Simulation summary

* a shorted capacitor of wurtzite Al0.67Sc0.33N (0001) between Zr-ended ZrN(111) electrodes, 8 cation planes thick, ordered alloy with zigzag chains of the rarer cation, rock-salt ZrN strained to fit the film, abrupt single-domain model, at the interface that the polarization points toward: r²SCAN+rVV10 (remark: not checked against measurements) Sc(film)–Zr(electrode) contacts per unit interface area 10.9 per nm², minimum d(Sc–Zr) across the interface (film Sc, electrode Zr) 3.20 Å, average length of interfacial contacts between Sc atoms of the film and Zr atoms of the electrode 3.20 Å
* a shorted capacitor of wurtzite Al0.67Sc0.33N (0001) between Zr-ended ZrB2(0001) electrodes, 8 cation planes thick, ordered alloy with zigzag chains of the rarer cation, AlB2-type ZrB2 strained to fit the film, abrupt single-domain model, at the interface that the polarization points toward: r²SCAN+rVV10 (remark: not checked against measurements) Sc(film)–Zr(electrode) contacts per unit interface area 10.9 per nm², minimum d(Sc–Zr) across the interface (film Sc, electrode Zr) 3.26 Å, average length of interfacial contacts between Sc atoms of the film and Zr atoms of the electrode 3.26 Å